Simulation summary

We ran r²SCAN on Pt5ZnAs (platinum zinc arsenide) [P4/mmm, No. 123] (r2SCAN lattice parameters and atomic positions) and found that its average Fermi velocity is 5.64 ×10⁵ m/s.
We ran PBEsol on TaSe3 (tantalum selenide) [P21/m, No. 11] (structure optimized with r2SCAN, axes chosen so that c > a > b) (remark: without dispersion, so weakly bound layers or chains may lie too far apart) and found that its average Fermi velocity is 3.01 ×10⁵ m/s.